Calculated properties

1. isolated Cu adatom on 2 ML of pseudomorphic Rh on Ru(0001): transition-state theory on RPBE with PBEsol's prefactor (remark: not checked against measurements; the program warned about an electronic state; the added element's arrangement is assumed; only a scale, as the barrier is under 3 kT) rate per path of hopping in the easiest direction (250 °C) 2.3e+11 s⁻¹, rate per path of hopping in the easiest direction (400 °C) 3.7e+11 s⁻¹
2. isolated Pt adatom on Cu(100): transition-state theory on r2SCAN+rVV10 (remark: this method missed its lab check on barriers) rate per path of hopping in the easiest direction (25 °C) 1.5e-05 s⁻¹, rate per path of hopping in the easiest direction (100 °C) 0.044 s⁻¹, rate per path of hopping in the easiest direction (250 °C) 390 s⁻¹, rate per path of hopping in the easiest direction (400 °C) 60000 s⁻¹